Simulation summary

Q: What does r2SCAN+rVV10 give for tetragonal (P42/nmc) Hf0.5Zr0.5O2 with Tm on 18.8% of the cation sites and compensating vacancies on 4.69% of the O sites (stress-free, one quasi-random Hf13Zr13Tm6O61 cell) (remark: not checked against measurements; nearer to cubic than to tetragonal)?
A: The B_VRH is 205 GPa and the shear modulus (Voigt–Reuss–Hill average) is 72 GPa.

Task: estimate the r2SCAN+rVV10 result for polar orthorhombic (Pca21) HfO2 with Zr on 75% of the cation sites (stress-free, one quasi-random Zr24Hf8O64 cell) (remark: not checked against measurements).
Answer: B_VRH 217 GPa and shear modulus (Voigt–Reuss–Hill average) 113 GPa

Task: estimate the r2SCAN+rVV10 result for monoclinic P21/c ZrO2 co-doped with Al (12.5%) and Mo (6.25%) on the cation sublattice (stress-free, one quasi-random Zr26Al4Mo2O64 cell) (remark: not checked against measurements; the monoclinic phase is strongly distorted).
Answer: B_VRH 188 GPa and shear modulus (Voigt–Reuss–Hill average) 78 GPa

Q: What does PBEsol give for polar orthorhombic (Pca21) Hf0.25Zr0.75O2 with Ge on 3.12% of the cation sites (stress-free, one quasi-random Zr24Hf7GeO64 cell) (remark: not checked against measurements)?
A: The B_VRH is 202 GPa and the shear modulus (Voigt–Reuss–Hill average) is 100 GPa.

Q: What does r²SCAN give for polar orthorhombic (Pca21) ZrO2 with Tm on 12.5% of the cation sites and compensating vacancies on 3.12% of the O sites (stress-free, one quasi-random Zr28Tm4O62 cell) (remark: not checked against measurements; the polar phase is strongly distorted)?
A: The B_VRH is 201 GPa and the shear modulus (Voigt–Reuss–Hill average) is 79 GPa.

Task: estimate the r2SCAN+rVV10 result for monoclinic (P21/c) ZrO2 with La on 6.25% and Ce on 3.12% of cation sites and compensating vacancies on 1.56% of O sites (stress-free, one quasi-random Zr29La2CeO63 cell) (remark: not checked against measurements).
Answer: B_VRH 153 GPa and shear modulus (Voigt–Reuss–Hill average) 86 GPa

Q: What does r2SCAN+rVV10 give for Al,F-codoped monoclinic Hf0.5Zr0.5O2 (P21/c) with Al on 3.12% of cation sites and F on 1.56% of anion sites (stress-free, one quasi-random Zr16Hf15AlO63F cell) (remark: not checked against measurements)?
A: The B_VRH is 186 GPa and the shear modulus (Voigt–Reuss–Hill average) is 92 GPa.

Q: What does PBEsol give for polar orthorhombic (Pca21) Hf0.5Zr0.5O2 with In on 12.5% of the cation sites and Nb on 12.5% of the cation sites (stress-free, one quasi-random Hf12Zr12In4Nb4O64 cell) (remark: not checked against measurements)?
A: The B_VRH is 187 GPa and the shear modulus (Voigt–Reuss–Hill average) is 98 GPa.